Computed values

Crystal; Symmetry; Functional; Spectral width of the indefinite-permittivity range [eV]; Interband ε2 averaged over 800–2500 nm
Li3CdGa; P2_1/m; r²SCAN; 0.00; 22